scalar-relativistic CCSD(T) run on calcium–cesium neutral-atom pair in isolation, lowest-energy state found, with respect to the isolated atoms (remark: not checked against measurements) finished: pair interaction energy at an interatomic distance of 0.4 Å = 3437.2 eV, pair interaction energy at an interatomic distance of 0.45 Å = 2510.4 eV, pair interaction energy at an interatomic distance of 0.5 Å = 1875.1 eV, pair interaction energy at an interatomic distance of 0.6 Å = 1065.3 eV, pair interaction energy at an interatomic distance of 0.7 Å = 644.9 eV, pair interaction energy at an interatomic distance of 0.8 Å = 418.9 eV
scalar-relativistic CCSD(T) run on an isolated pair of neutral He and Ti atoms, lowest electronic state found, relative to the separate atoms (remark: not checked against measurements) finished: pair interaction energy at an interatomic distance of 0.05 Å = 8933.8 eV, pair interaction energy at an interatomic distance of 0.07 Å = 5684.8 eV, pair interaction energy at an interatomic distance of 0.1 Å = 3381.9 eV, pair interaction energy at an interatomic distance of 0.125 Å = 2393.4 eV, pair interaction energy at an interatomic distance of 0.15 Å = 1784.5 eV, pair interaction energy at an interatomic distance of 0.2 Å = 1094.1 eV
scalar-relativistic MP2 run on an isolated pair of neutral Si and Au atoms, lowest electronic state found, relative to the separate atoms (remark: not checked against measurements) finished: pair interaction energy at an interatomic distance of 0.5 Å = 1594.8 eV, pair interaction energy at an interatomic distance of 0.6 Å = 886.5 eV, pair interaction energy at an interatomic distance of 0.7 Å = 528.0 eV, pair interaction energy at an interatomic distance of 0.8 Å = 327.7 eV, pair interaction energy at an interatomic distance of 0.9 Å = 204.8 eV, pair interaction energy at an interatomic distance of 1 Å = 126.9 eV
scalar-relativistic Hartree-Fock run on an isolated pair of neutral Cr and I atoms, lowest electronic state found, relative to the separate atoms (remark: not checked against measurements) finished: pair interaction energy at an interatomic distance of 0.7 Å = 653.3 eV, pair interaction energy at an interatomic distance of 0.8 Å = 414.7 eV, pair interaction energy at an interatomic distance of 0.9 Å = 274.1 eV, pair interaction energy at an interatomic distance of 1 Å = 182.5 eV, pair interaction energy at an interatomic distance of 1.1 Å = 121.6 eV, pair interaction energy at an interatomic distance of 1.2 Å = 80.70 eV
scalar-relativistic PBE0 run on cobalt–tungsten neutral-atom pair in isolation, lowest-energy state found, with respect to the isolated atoms (remark: not checked against measurements) finished: pair interaction energy at an interatomic distance of 0.3 Å = 10870.7 eV, pair interaction energy at an interatomic distance of 0.35 Å = 7179.1 eV, pair interaction energy at an interatomic distance of 0.4 Å = 4839.0 eV, pair interaction energy at an interatomic distance of 0.45 Å = 3365.7 eV, pair interaction energy at an interatomic distance of 0.5 Å = 2407.3 eV, pair interaction energy at an interatomic distance of 0.6 Å = 1289.9 eV
scalar-relativistic r2SCAN run on an isolated pair of neutral Cd and Tl atoms, lowest electronic state found, relative to the separate atoms (remark: not checked against measurements; lacks spin-orbit coupling, which matters here) finished: pair interaction energy at an interatomic distance of 2 Å = 4.694 eV, pair interaction energy at an interatomic distance of 2.2 Å = 1.734 eV, pair interaction energy at an interatomic distance of 2.4 Å = 0.428 eV, pair interaction energy at an interatomic distance of 2.6 Å = -0.123 eV, pair interaction energy at an interatomic distance of 2.8 Å = -0.323 eV
scalar-relativistic MP2 run on magnesium–scandium neutral-atom pair in isolation, lowest-energy state found, with respect to the isolated atoms (remark: not checked against measurements; less sure, as one determinant describes the pair poorly) finished: pair interaction energy at an interatomic distance of 1 Å = 72.32 eV, pair interaction energy at an interatomic distance of 1.1 Å = 49.41 eV, pair interaction energy at an interatomic distance of 2.4 Å = 1.542 eV, pair interaction energy at an interatomic distance of 2.6 Å = 1.276 eV, pair interaction energy at an interatomic distance of 2.8 Å = 0.724 eV
scalar-relativistic ωB97M-V run on potassium–yttrium neutral-atom pair in isolation, lowest-energy state found, with respect to the isolated atoms (remark: not checked against measurements) finished: pair interaction energy at an interatomic distance of 0.6 Å = 788.1 eV, pair interaction energy at an interatomic distance of 0.7 Å = 495.4 eV, pair interaction energy at an interatomic distance of 0.8 Å = 321.1 eV, pair interaction energy at an interatomic distance of 0.9 Å = 210.4 eV, pair interaction energy at an interatomic distance of 1 Å = 140.0 eV, pair interaction energy at an interatomic distance of 1.1 Å = 95.93 eV
scalar-relativistic MP2 run on beryllium–copper neutral-atom pair in isolation, lowest-energy state found, with respect to the isolated atoms (remark: not checked against measurements) finished: pair interaction energy at an interatomic distance of 1.4 Å = 2.038 eV, pair interaction energy at an interatomic distance of 1.5 Å = 0.629 eV, pair interaction energy at an interatomic distance of 1.6 Å = -0.302 eV, pair interaction energy at an interatomic distance of 1.8 Å = -1.221 eV
scalar-relativistic CCSD(T) run on nickel–bromine neutral-atom pair in isolation, lowest-energy state found, with respect to the isolated atoms (remark: not checked against measurements) finished: pair interaction energy at an interatomic distance of 0.4 Å = 2996.8 eV, pair interaction energy at an interatomic distance of 0.45 Å = 2133.8 eV, pair interaction energy at an interatomic distance of 0.5 Å = 1564.0 eV, pair interaction energy at an interatomic distance of 0.6 Å = 867.9 eV, pair interaction energy at an interatomic distance of 0.7 Å = 505.1 eV, pair interaction energy at an interatomic distance of 0.8 Å = 291.1 eV
scalar-relativistic MP2 run on sodium–palladium neutral-atom pair in isolation, lowest-energy state found, with respect to the isolated atoms (remark: not checked against measurements) finished: pair interaction energy at an interatomic distance of 0.2 Å = 9335.8 eV, pair interaction energy at an interatomic distance of 0.25 Å = 5733.5 eV, pair interaction energy at an interatomic distance of 0.3 Å = 3747.5 eV, pair interaction energy at an interatomic distance of 0.35 Å = 2591.4 eV, pair interaction energy at an interatomic distance of 0.4 Å = 1865.6 eV, pair interaction energy at an interatomic distance of 0.45 Å = 1354.8 eV
scalar-relativistic LDA run on an isolated pair of neutral K and W atoms, lowest electronic state found, relative to the separate atoms (remark: not checked against measurements; lacks spin-orbit coupling, which matters here) finished: pair interaction energy at an interatomic distance of 1 Å = 139.8 eV, pair interaction energy at an interatomic distance of 1.1 Å = 89.85 eV, pair interaction energy at an interatomic distance of 1.2 Å = 58.70 eV, pair interaction energy at an interatomic distance of 1.3 Å = 38.53 eV, pair interaction energy at an interatomic distance of 1.4 Å = 25.35 eV, pair interaction energy at an interatomic distance of 1.5 Å = 16.38 eV
scalar-relativistic ωB97M-V run on arsenic–antimony neutral-atom pair in isolation, lowest-energy state found, with respect to the isolated atoms (remark: not checked against measurements) finished: pair interaction energy at an interatomic distance of 0.3 Å = 10075.7 eV, pair interaction energy at an interatomic distance of 0.35 Å = 6813.6 eV, pair interaction energy at an interatomic distance of 0.4 Å = 4817.8 eV, pair interaction energy at an interatomic distance of 0.45 Å = 3393.8 eV, pair interaction energy at an interatomic distance of 0.5 Å = 2439.4 eV, pair interaction energy at an interatomic distance of 0.6 Å = 1368.8 eV
scalar-relativistic PBE0 run on phosphorus–platinum neutral-atom pair in isolation, lowest-energy state found, with respect to the isolated atoms (remark: not checked against measurements) finished: pair interaction energy at an interatomic distance of 0.6 Å = 913.6 eV, pair interaction energy at an interatomic distance of 0.7 Å = 540.8 eV, pair interaction energy at an interatomic distance of 0.8 Å = 330.7 eV, pair interaction energy at an interatomic distance of 0.9 Å = 202.9 eV
scalar-relativistic r2SCAN run on an isolated pair of neutral Mg and Os atoms, lowest electronic state found, relative to the separate atoms (remark: not checked against measurements; lacks spin-orbit coupling, which matters here) finished: pair interaction energy at an interatomic distance of 1.5 Å = 12.45 eV, pair interaction energy at an interatomic distance of 1.6 Å = 8.068 eV, pair interaction energy at an interatomic distance of 1.8 Å = 3.112 eV, pair interaction energy at an interatomic distance of 2 Å = 0.368 eV, pair interaction energy at an interatomic distance of 2.2 Å = -0.881 eV, pair interaction energy at an interatomic distance of 2.4 Å = -1.320 eV
scalar-relativistic MP2 run on vanadium–nickel neutral-atom pair in isolation, lowest-energy state found, with respect to the isolated atoms (remark: not checked against measurements) finished: pair interaction energy at an interatomic distance of 0.6 Å = 559.3 eV, pair interaction energy at an interatomic distance of 0.7 Å = 304.3 eV, pair interaction energy at an interatomic distance of 0.8 Å = 174.9 eV, pair interaction energy at an interatomic distance of 0.9 Å = 102.6 eV, pair interaction energy at an interatomic distance of 1 Å = 59.02 eV, pair interaction energy at an interatomic distance of 1.1 Å = 32.19 eV
scalar-relativistic ωB97M-V run on selenium–hafnium neutral-atom pair in isolation, lowest-energy state found, with respect to the isolated atoms (remark: not checked against measurements) finished: pair interaction energy at an interatomic distance of 0.8 Å = 495.2 eV, pair interaction energy at an interatomic distance of 0.9 Å = 305.3 eV
scalar-relativistic LDA run on sulfur–lead neutral-atom pair in isolation, lowest-energy state found, with respect to the isolated atoms (remark: not checked against measurements) finished: pair interaction energy at an interatomic distance of 0.7 Å = 637.8 eV, pair interaction energy at an interatomic distance of 0.8 Å = 385.6 eV, pair interaction energy at an interatomic distance of 0.9 Å = 238.2 eV
scalar-relativistic MP2 run on an isolated pair of neutral K and Sr atoms, lowest electronic state found, relative to the separate atoms (remark: not checked against measurements) finished: pair interaction energy at an interatomic distance of 2.6 Å = 2.158 eV, pair interaction energy at an interatomic distance of 2.8 Å = 1.516 eV, pair interaction energy at an interatomic distance of 3 Å = 1.028 eV, pair interaction energy at an interatomic distance of 3.25 Å = 0.591 eV, pair interaction energy at an interatomic distance of 3.5 Å = 0.314 eV, pair interaction energy at an interatomic distance of 3.75 Å = 0.153 eV
scalar-relativistic LDA run on copper–gallium neutral-atom pair in isolation, lowest-energy state found, with respect to the isolated atoms (remark: not checked against measurements) finished: pair interaction energy at an interatomic distance of 1.2 Å = 34.19 eV, pair interaction energy at an interatomic distance of 1.3 Å = 20.28 eV, pair interaction energy at an interatomic distance of 1.4 Å = 11.49 eV, pair interaction energy at an interatomic distance of 1.5 Å = 5.942 eV, pair interaction energy at an interatomic distance of 1.6 Å = 2.405 eV, pair interaction energy at an interatomic distance of 1.8 Å = -1.274 eV
scalar-relativistic MP2 run on an isolated pair of neutral Co and Kr atoms, lowest electronic state found, relative to the separate atoms (remark: not checked against measurements) finished: pair interaction energy at an interatomic distance of 0.35 Å = 4383.4 eV, pair interaction energy at an interatomic distance of 0.4 Å = 3001.9 eV, pair interaction energy at an interatomic distance of 0.45 Å = 2140.9 eV, pair interaction energy at an interatomic distance of 0.5 Å = 1570.6 eV, pair interaction energy at an interatomic distance of 0.6 Å = 878.3 eV, pair interaction energy at an interatomic distance of 0.7 Å = 514.7 eV
scalar-relativistic ωB97M-V run on sulfur–rhodium neutral-atom pair in isolation, lowest-energy state found, with respect to the isolated atoms (remark: not checked against measurements) finished: pair interaction energy at an interatomic distance of 1.2 Å = 35.29 eV, pair interaction energy at an interatomic distance of 1.3 Å = 20.38 eV, pair interaction energy at an interatomic distance of 1.4 Å = 10.98 eV, pair interaction energy at an interatomic distance of 1.5 Å = 4.962 eV, pair interaction energy at an interatomic distance of 1.6 Å = 1.132 eV, pair interaction energy at an interatomic distance of 1.8 Å = -2.637 eV
scalar-relativistic ωB97M-V run on copper–platinum neutral-atom pair in isolation, lowest-energy state found, with respect to the isolated atoms (remark: not checked against measurements; lacks spin-orbit coupling, which matters here) finished: pair interaction energy at an interatomic distance of 1 Å = 163.4 eV, pair interaction energy at an interatomic distance of 1.1 Å = 101.2 eV, pair interaction energy at an interatomic distance of 1.2 Å = 63.04 eV, pair interaction energy at an interatomic distance of 1.3 Å = 39.22 eV, pair interaction energy at an interatomic distance of 1.4 Å = 23.98 eV, pair interaction energy at an interatomic distance of 1.5 Å = 14.11 eV
scalar-relativistic Hartree-Fock run on an isolated pair of neutral Br and Ru atoms, lowest electronic state found, relative to the separate atoms (remark: not checked against measurements) finished: pair interaction energy at an interatomic distance of 0.7 Å = 736.6 eV, pair interaction energy at an interatomic distance of 0.8 Å = 459.0 eV, pair interaction energy at an interatomic distance of 0.9 Å = 291.4 eV, pair interaction energy at an interatomic distance of 1 Å = 185.4 eV, pair interaction energy at an interatomic distance of 1.1 Å = 117.1 eV, pair interaction energy at an interatomic distance of 1.2 Å = 74.83 eV
scalar-relativistic MP2 run on magnesium–lead neutral-atom pair in isolation, lowest-energy state found, with respect to the isolated atoms (remark: not checked against measurements; lacks spin-orbit coupling, which matters here) finished: pair interaction energy at an interatomic distance of 1.6 Å = 12.36 eV, pair interaction energy at an interatomic distance of 1.8 Å = 5.815 eV, pair interaction energy at an interatomic distance of 2 Å = 2.421 eV, pair interaction energy at an interatomic distance of 2.2 Å = 0.670 eV, pair interaction energy at an interatomic distance of 2.4 Å = -0.180 eV, pair interaction energy at an interatomic distance of 2.6 Å = -0.533 eV
scalar-relativistic r2SCAN run on an isolated pair of neutral Si atoms, lowest electronic state found, relative to the separate atoms (remark: not checked against measurements) finished: pair interaction energy at an interatomic distance of 1.5 Å = 4.537 eV, pair interaction energy at an interatomic distance of 1.6 Å = 1.625 eV, pair interaction energy at an interatomic distance of 1.8 Å = -1.661 eV, pair interaction energy at an interatomic distance of 2 Å = -3.093 eV
scalar-relativistic LDA run on tin–lanthanum neutral-atom pair in isolation, lowest-energy state found, with respect to the isolated atoms (remark: not checked against measurements) finished: pair interaction energy at an interatomic distance of 0.35 Å = 10049.9 eV, pair interaction energy at an interatomic distance of 0.4 Å = 7004.1 eV, pair interaction energy at an interatomic distance of 0.45 Å = 5007.4 eV, pair interaction energy at an interatomic distance of 0.5 Å = 3670.5 eV, pair interaction energy at an interatomic distance of 0.6 Å = 2013.2 eV, pair interaction energy at an interatomic distance of 0.7 Å = 1192.6 eV
scalar-relativistic r2SCAN run on silicon–mercury neutral-atom pair in isolation, lowest-energy state found, with respect to the isolated atoms (remark: not checked against measurements) finished: pair interaction energy at an interatomic distance of 0.6 Å = 906.4 eV, pair interaction energy at an interatomic distance of 0.7 Å = 543.1 eV, pair interaction energy at an interatomic distance of 0.8 Å = 339.7 eV, pair interaction energy at an interatomic distance of 0.9 Å = 213.0 eV, pair interaction energy at an interatomic distance of 1 Å = 133.6 eV, pair interaction energy at an interatomic distance of 1.1 Å = 84.57 eV
scalar-relativistic r2SCAN run on strontium–yttrium neutral-atom pair in isolation, lowest-energy state found, with respect to the isolated atoms (remark: not checked against measurements) finished: pair interaction energy at an interatomic distance of 2.2 Å = 2.506 eV, pair interaction energy at an interatomic distance of 2.4 Å = 1.146 eV, pair interaction energy at an interatomic distance of 2.6 Å = 0.455 eV, pair interaction energy at an interatomic distance of 2.8 Å = -0.082 eV, pair interaction energy at an interatomic distance of 3 Å = -0.399 eV
scalar-relativistic CCSD(T) run on silicon–xenon neutral-atom pair in isolation, lowest-energy state found, with respect to the isolated atoms (remark: not checked against measurements) finished: pair interaction energy at an interatomic distance of 2.8 Å = 0.063 eV
scalar-relativistic CCSD(T) run on rubidium–thallium neutral-atom pair in isolation, lowest-energy state found, with respect to the isolated atoms (remark: not checked against measurements; lacks spin-orbit coupling, which matters here) finished: pair interaction energy at an interatomic distance of 1.1 Å = 176.1 eV, pair interaction energy at an interatomic distance of 1.2 Å = 117.6 eV, pair interaction energy at an interatomic distance of 1.3 Å = 80.12 eV, pair interaction energy at an interatomic distance of 1.4 Å = 55.45 eV, pair interaction energy at an interatomic distance of 1.5 Å = 38.87 eV, pair interaction energy at an interatomic distance of 1.6 Å = 27.54 eV
scalar-relativistic MP2 run on rhodium–lead neutral-atom pair in isolation, lowest-energy state found, with respect to the isolated atoms (remark: not checked against measurements; lacks spin-orbit coupling, which matters here; less sure, as one determinant describes the pair poorly) finished: pair interaction energy at an interatomic distance of 2.4 Å = -2.813 eV